Computed values

We ran r2SCAN on Hf4Ti2TlPbB10 in P3m1 and found that its bulk modulus B is 149 GPa. When HgReNbTi in P4/nmm is calculated with r2SCAN, the bulk modulus B is 143 GPa. When ScHfW3C5 in P3m1 is calculated with r2SCAN, the bulk modulus B is 311 GPa. When CuPt-ordered Ga0.5Al0.5As is calculated with r2SCAN+rVV10, the bulk modulus B is 76 GPa. When TaAlO4 in I41/a is calculated with r2SCAN, the bulk modulus B is 258 GPa. We ran r2SCAN on Pt2SiP6 in P21/c and found that its bulk modulus B is 161 GPa. When CuLuO2 in P63/mmc is calculated with r2SCAN, the bulk modulus B is 136 GPa. We ran r2SCAN on AlRu4Ti2Si in P4/mmm and found that its bulk modulus B is 245 GPa. We ran r2SCAN on Ru2VSc in P4/mmm and found that its bulk modulus B is 209 GPa. When ScHfCo2Si2 in Pmn21 is calculated with r2SCAN, the bulk modulus B is 156 GPa. We ran r2SCAN on NiGe in Cmcm and found that its bulk modulus B is 149 GPa. When CdPd3 in P63/mmc is calculated with r2SCAN, the bulk modulus B is 152 GPa. We ran r2SCAN+rVV10 on Al3In3SiS8 in P-1 and found that its bulk modulus B is 23 GPa. We ran r2SCAN+U+rVV10 on Co2TaAsO6 in R-3 and found that its bulk modulus B is 62 GPa. We ran PBEsol on L21 VRu2Ge and found that its bulk modulus B is 263 GPa. We ran r2SCAN on InAcO3 in P63cm and found that its bulk modulus B is 128 GPa.